Calculated properties

| compound | system | theory | remark | result |
|---|---|---|---|---|
| GaN(0001) with OH on 75% and H<sub>2</sub>O on 25% of the top-layer Ga atoms | reaction O-H* + Ti(NMe2)4 → O-Ti(NMe2)3* + HNMe2 (first ligand exchange), 1.05 nm² cell | RPBE//r2SCAN+rVV10 | r2SCAN+rVV10 missed its lab check on barriers; a higher saddle may lie on the way; other bonds change too; the polar slab has an unscreened field; the saddle covers only a later part of the step; the saddle may be that of another motion | energy barrier from a local minimum to a saddle point, largest along the path 0.43 eV; saddle-point energy relative to the separated reactants 1.11 eV |
| bare wz-ZnO(10-10) surface | reaction Si2Cl6 → SiCl3* + SiCl3* (dissociative adsorption; SiCl3 = trichlorosilyl), 1.34 nm² cell | r2SCAN+rVV10 | this method missed its lab check on barriers | activation energy from the adsorbed state 0.32 eV; saddle-point energy relative to the separated reactants -0.94 eV; E<sub>a</sub>,rev 2.03 eV; overall energy barrier (largest rise from any state to a later one) 0.32 eV |
| bixbyite-structure In<sub>2</sub>O<sub>3</sub>(111) surface hydroxylated with 3.4 bridge-bonded OH per nm² | reaction O-H* + O-In(acac)2* → (O)2In(acac)* + Hacac (later ligand exchange; following O-H* + In(acac)3 → O-In(acac)2* + Hacac; the grafted In is bonded to one O and one OH of the surface), 1.78 nm² cell | rev-vdW-DF2//r2SCAN+rVV10 | r2SCAN+rVV10 missed its lab check on barriers; a higher saddle may lie on the way; may be largely strain | activation energy 1.96 eV; reverse barrier from the adsorbed products 0.56 eV; max(E<sub>j</sub> − E<sub>i</sub>) over all states i and later states j of the reaction path, including the desorbed state 2.17 eV |
| clean AlN(000-1) 2x2, Al adatom model | reaction GaCl3(g) → GaCl2* + Cl* (dissociative adsorption; GaCl2 goes to the N rest atom and Cl to the Al adatom) at an adatom and the nearest rest atom (bare Al and bare N), 1.00 nm² cell | rev-vdW-DF2//r2SCAN+rVV10 | r2SCAN+rVV10 missed its lab check on barriers | activation energy from the adsorbed state 0.37 eV; saddle-point energy relative to the separated reactants -4.50 eV |
| hydroxylated α-Al<sub>2</sub>O<sub>3</sub>(0001) slab carrying 15.3 bridging OH groups per square nanometre | reaction O-H* + (O)2Si(OEt)2* → (O)3Si(OEt)* + EtOH (later ligand exchange; following O-H* + Si(OEt)4 → O-Si(OEt)3* + EtOH and then O-H* + O-Si(OEt)3* → (O)2Si(OEt)2* + EtOH; the grafted Si is bonded to two O of the surface), 1.37 nm² cell | RPBE//r2SCAN+rVV10 | r2SCAN+rVV10 missed its lab check on barriers | activation energy 1.15 eV; reverse barrier from the adsorbed products 0.94 eV |
| hydroxylated anatase-phase TiO<sub>2</sub> (001), terminal OH site density 4.7 per nm² | reaction O-H* + Si2Cl6 → O-Si(SiCl3)Cl2* + HCl (first ligand exchange; SiCl3 = trichlorosilyl), 1.28 nm² cell | RPBE//r2SCAN+rVV10 | r2SCAN+rVV10 missed its lab check on barriers; other bonds change too; the saddle may be that of another motion | energy barrier from a local minimum to a saddle point, largest along the path 0.71 eV; saddle-point energy relative to the separated reactants 1.19 eV; barrier of the reverse reaction, largest rise from a local minimum to a saddle point 0.29 eV |
| (2×1) Ge(100) with one hydrogen atom chemisorbed on each atom of the surface dimers | etch step (*Ge)2GeI2 → the surface without it + GeI2(g) (GeI2 leaving; once the site has reacted with 1 HI), 1.28 nm² cell | r2SCAN+rVV10 | this method missed its lab check on barriers; the saddle may be that of another motion | activation energy 1.74 eV; reverse barrier from the adsorbed products 0.14 eV; max(E<sub>later</sub> − E<sub>earlier</sub>) over all pairs of states on the reaction pathway, desorption included 2.38 eV |
| amorphous phase of Ta<sub>3</sub>N<sub>5</sub> | reaction Ta-N + CH3OH → Ta-OCH3 + H-N of one molecule with one Ta-N bond, at one 1.98 Å bond picked for a low transition state, with the attacked Ta bonded to 5 N, and the leaving N to 3 Ta at angles of 95° and 159° to the bond | rev-vdW-DF2 on r2SCAN+rVV10 geometries | barely checked against measurements; a learned potential made the glass; other bonds change too; probably about 0.2 eV too low, to judge by coupled cluster on molecules; the search is unsure in glasses with a metal; includes the molecule's move from another atom, where it may react more easily; the attacked bond doesn't fully break | E<sub>a</sub> (from the molecule's lowest state next to the bond) 0.57 eV |